crystal, space group, functional, net magnetization [μB/atom]
potassium mercury palladium fluoride (K2HgPdF6), P2_1/c, DFT-r2SCAN, 0.0
Cs3Mn4Co4As7, P4/mmm, DFT-r2SCAN, 0.1